First-principles data

Ca2Al(OH)6Br·2H2O (space group P-1)
functional: r2SCAN+rVV10
me* (2° from [100]): 0.42 m0
electron effective mass m* along a direction tilted 10° from the reciprocal axis b*: 0.50 m0
effective electron mass at 2° to the ab-plane normal: 0.64 m0

ThPb (space group I41/amd)
functional: r²SCAN
6d-projected electron count per Th site in the occupied bands: 2.8
occupied Th 6d band centre relative to EF: -2.04 eV
5f-projected electron count per Th site in the occupied bands: 0.4
occupied Th 5f band centre relative to EF: -1.20 eV
6s-projected electron count per Pb site in the occupied bands: 1.5
occupied Pb 6s band centre relative to EF: -8.79 eV

HgMnBr4 (space group R-3m)
functional: r2SCAN+U+rVV10
magnetic polarization J: 0.34 T

C-type VP3O9
functional: r2SCAN+U shifted to the HSE06 gap
long-wavelength refractive index: 1.64
optical dielectric constant: 2.69
index of refraction at 589 nm: 1.66
birefringence Δn at long wavelengths: 0.020
birefringence Δn at 589 nm: 0.023
Abbe number: 51

BaYTe2 (space group R3m)
functional: r2SCAN+rVV10
ρ × λ (worst axis): 41.5 ×10⁻¹⁶ Ω m²

AgCoO2 (space group P6_3/mmc)
functional: r2SCAN+U
hole effective mass in the ab plane: 3.3 m0
hole effective mass along c: 3.6 m0

YNi3Ga2 (space group Cmmm)
functional: r²SCAN
formation energy per atom: -0.53 eV per atom

Fe2Pd9Zn (space group P4/mmm)
functional: r²SCAN
magnetic polarization J: 0.62 T
electron spin polarisation at εF: -50 %

YScMgAl (space group F-43m)
functional: r²SCAN
DOS at the Fermi level: 0.59 per eV per atom

YRuGe2 (space group Immm)
functional: r²SCAN
V/N: 18.9 A^3/atom

Cs2CeS2Br2 (space group I4/mmm)
functional: r2SCAN+rVV10
formation energy per atom: -1.97 eV per atom

Cs2Np2O7 (space group C2/m)
functional: r²SCAN
magnetic moment per atom: 0.00 μB per atom

Ba2GaSbAs (space group P2_1/m)
functional: r2SCAN+rVV10
imaginary part of the interband dielectric function at 0.5 eV: 3.9
imaginary part of the interband dielectric function at 0.75 eV: 3.0
imaginary part of the interband dielectric function at 1 eV: 7.4
imaginary part of the interband dielectric function at 1.25 eV: 7.3
imaginary part of the interband dielectric function at 1.5 eV: 7.2
imaginary part of the interband dielectric function at 2 eV: 6.2

BeIn2Po4 (space group I-4)
functional: r2SCAN+rVV10
DOS at the Fermi level (SOC included): 0.002 per eV per atom

Zr3Cu4Ga4 (space group Immm)
functional: r²SCAN
R(450 nm): 46 %
R(550 nm): 52 %
R(633 nm): 52 %
R(650 nm): 53 %

RbMgAsI6 (space group P312)
functional: r2SCAN + spin-orbit coupling
spin splitting of the valence band: 180 meV
spin-splitting energy ΔE (CB): 84 meV

RbGdW2O8 (space group C2/c)
functional: r²SCAN
rubidium electric field gradient (Vzz): 1.71 ×10²¹ V/m²
EFG asymmetry parameter η at the Rb site: 0.49
magnitude of e²qQ/h at the Rb site: 5.53 MHz
maximum rubidium nuclear quadrupole resonance (NQR) frequency: 2.87 MHz
gadolinium electric field gradient (Vzz): 12.3 ×10²¹ V/m²
EFG asymmetry parameter η at the Gd site: 0.48

Ba3FeSb2O9 (space group C2/m)
functional: r2SCAN+U
Drude plasma energy ħΩ_p: 0.81 eV
Fermi-surface rms average of vF: 1.96 ×10⁵ m/s
product of resistivity and mean free path: 300 ×10⁻¹⁶ Ω m²
minimum plasma frequency: 0.71 eV
largest principal plasma frequency: 0.89 eV
ρλ along the most favorable axis: 182 ×10⁻¹⁶ Ω m²

V4Mn5Fe (space group P4/mmm)
functional: r²SCAN
absorption cross section per unit volume of a small sphere in water from 400 to 700 nm: 9.9 μm²/μm³
absorption cross section per unit volume of a small sphere in water from 700 to 1350 nm: 5.8 μm²/μm³

Y5Ni6In11 (space group Cmmm)
functional: r²SCAN
DOS at the Fermi level: 0.41 per eV per atom

ZrVMn4 (space group R3m)
functional: r²SCAN
magnetic polarization J: 0.50 T
electron spin polarisation at εF: 19 %

Sr3Mg9Zn2 (space group Immm)
functional: r²SCAN
DOS at the Fermi level: 0.55 per eV per atom

Ti2CrIr2AuAl2 (space group P-4m2)
functional: r²SCAN
N_3d(EF) of Ti in states/(eV·Ti atom): 0.51
N_3d(EF) of Cr in states/(eV·Cr atom): 1.23
N_5d(EF) of Ir in states/(eV·Ir atom): 0.35
N_5d(EF) of Au in states/(eV·Au atom): 0.13
N_3p(EF) of Al in states/(eV·Al atom): 0.15

Ba2In3Bi4 (space group Cmce)
functional: r2SCAN+rVV10
average Bader charge of Ba: 1.26 e
average Bader charge of In: 0.13 e
average Bader charge of Bi: -0.73 e